## conversion of surface-bound cyclo[C(CHCH2)CHCHCHCH] to cyclo[C(CHCH)CHCHCHCH] by O adatoms, with OH* as co-product, on Mo(110)
RPBE//rev-vdW-DF2 results
remark: not checked against measurements
ΔE_rxn (species adsorbed separately): 0.79 eV

## bond scission of adsorbed CH3C(CH3)C(CH3)CH3 that gives CH3C(CH2)C(CH3)CH3* and H* on ruthenium (10-15)
RPBE//rev-vdW-DF2 results
remark: not checked against measurements
ΔE_rxn (species adsorbed separately): -0.50 eV